At the a mean-field microkinetic model on r2SCAN+rVV10//rev-vdW-DF2 (worse than guessing on published processes) level, thermal ALD of RuSi on Ru/Si-terminated CsCl-type RuSi(110) from RuCp2, then SiH4 (doses: 10 Pa for 2 s then 100 Pa for 10 s, with 5 s purges) (remark: this model missed its lab check; growth from the precursor alone may be false; the model has no sink for the precursor's carbon, so any that stays limits growth; no growth of RuSi, with solid SiC favoured; that may be false, as this functional puts deposition too far uphill; not yet steady) shows a net Ru GPC at 300 °C of 0.00 atoms/nm² and a net Si GPC at 300 °C of 0.00 atoms/nm².
According to r²SCAN, ruthenium interstitial in amorphous Ni$_{50}$Zr$_{50}$ (initial guess: largest voids, structure relaxed, mean across sites) (remark: not checked against measurements; a learned potential made the glass) has an insertion energy relative to bulk Ru of -0.38 eV.
According to B3LYP-D4/C-PCM, the second transition state in the aqueous oxidation of the Ge-Si bond of GeHF2-SiH3 (a cluster model of SiGe) by H2O2 (3 further explicit waters, etchant at 1 mol/L, multistep oxidation; at this point: Ge-Si breaks and H transfer) has a length of the Ge–Si bond to the leaving group of 2.769 Å and an unsigned wavenumber of the imaginary mode of 323 cm^-1.
At the PBE0-D3(BJ)//ωB97X-D3(BJ) level, the gas-phase reaction e + GeHF → GeH + F⁺ + 2e (remark: not checked against measurements) shows a thermodynamic threshold (T = 0 K) of 22.59 eV.